Calculated properties

crystal	symmetry	system	theory	remark	energy relative to the C2/m structure [meV/atom]
AsS$_{2}$	P$\bar{3}$m1, trigonal	-	MS0	doubtful: it includes the strain energy of another functional's geometry	101.3
AsSb	P6$_{3}$/mmc, hexagonal	-	vdW-DF3-opt1	doubtful: it includes the strain energy of another functional's geometry	121.5
WAs2	Pa-3	-	LAK	doubtful: it includes the strain energy of another functional's geometry	653.1
SbS$_{2}$	Pa$\bar{3}$, cubic	-	LDA	doubtful: it includes the strain energy of another functional's geometry	223.6
Nb3Cr	P63/mmc	-	SevenNet-l3i5 (machine-learned potential)	doubtful	93.00
Zr2PdSi2	P4/mbm	-	r²SCAN	-	27.95
carbon	Cmcm, orthorhombic	-	LCBOP (force field)	-	144.5
Ti5Ir	Cmmm	-	LDA	doubtful: it includes the strain energy of another functional's geometry	-6.60
TeAsBr	P2$_{1}$/m, monoclinic	-	LDA	doubtful: it includes the strain energy of another functional's geometry	-8.30
SrHOCl	P63mc	-	GGA-PBEsol	-	-6.71
SnSi2	Fm-3m	-	r2SCAN+SOC	doubtful: it includes the strain energy of another functional's geometry	453.0
Cs$_{3}$RhF$_{6}$	R$\bar{3}$, rhombohedral	-	GGA-PBEsol	-	0.14
cobalt monogermanide	P6$_{3}$/mmc, hexagonal	initialized in the P63/mmc phase	RPA@r2SCAN	-	55.46
YO$_{2}$	P4$_{2}$/mnm, tetragonal	-	MACE-MPA-0 (machine-learned potential)	-	390.1
ordered Mg$_{0.5}$Zn$_{0.5}$O	R$\bar{3}$m, rhombohedral	-	PBEsol+D3(BJ)	doubtful: it includes the strain energy of another functional's geometry	0.23
MoP2	Pa-3	-	TPSS	doubtful: it includes the strain energy of another functional's geometry	692.0
Ba$_{5}$Mg	Cmmm, orthorhombic	-	LDA	doubtful: it includes the strain energy of another functional's geometry	15.22
SbSe$_{2}$	Pa$\bar{3}$, cubic	-	revTPSS	doubtful: it includes the strain energy of another functional's geometry	227.2
silicon(IV) sulfide	Pa$\bar{3}$, cubic	-	HSE06+D3(BJ)	doubtful: it includes the strain energy of another functional's geometry	275.3
rutile germanium(IV) oxide	-	-	GGA-PBEsol	doubtful: two programs disagree under PBEsol	-134.0
FePdNi	I4mm, tetragonal	-	WC	doubtful: it includes the strain energy of another functional's geometry	5.37
CaCu2Sn2	I4/mmm	-	LDA	doubtful: it includes the strain energy of another functional's geometry	50.81
SrP	P6$_{3}$/mmc, hexagonal	input structure: wurtzite (B4)	LDA	doubtful: it includes the strain energy of another functional's geometry	443.1
niobium(IV) telluride	Pa$\bar{3}$, cubic	-	PET-MAD-S 1.6 (machine-learned potential)	doubtful: it includes the strain energy of another functional's geometry	354.3